Simulation summary

Crystal & Space group & Theory & Resistivity times mean free path along worst axis [×10⁻¹⁶ Ω m²] \\
\hline
Rh2HfIn & I4/mmm & r²SCAN & 65.3 \\
hexagonal zirconium gold aluminum nitride (Zr4AuAlN2) & P-6m2 & r²SCAN & 43.4 \\
Y5Sn3S & P63/mcm & r²SCAN & 61.4 \\
Ba2CaZn3 & Cmmm & r²SCAN & 26.4 \\
monoclinic La-Ru-Sn compound La2Ru2Sn & C2/c & r²SCAN & 73.6 \\
orthorhombic Y-Pd-Al compound Y6Pd2Al & Immm & r²SCAN & 51.9 \\
orthorhombic Hf-Ta-W compound HfTaW & Imma & r²SCAN & 10.9 \\
tetragonal Ca-La-Pd-Al compound CaLa2Pd4Al3 & P-4m2 & r²SCAN & 39.0 \\